With PBE, we obtain for Ti3SnO8 (R-3) (remark: doubtful: it includes the strain energy of another functional's geometry) a formation energy referenced to the Pa-3 phases of SnO2 and TiO2 of 4.196 meV atom⁻¹.
With PBE, we obtain for TiSn3O8 (R-3) (remark: doubtful: the cell and its end members may not have kept one structure) a formation energy referenced to the Pa-3 phases of SnO2 and TiO2 of 5.627 meV atom⁻¹.
Calculations on TiSnO4 (P21/c) with LDA (remark: doubtful: it includes the strain energy of another functional's geometry) yield a formation energy referenced to the Pa-3 phases of SnO2 and TiO2 of 5.572 meV atom⁻¹.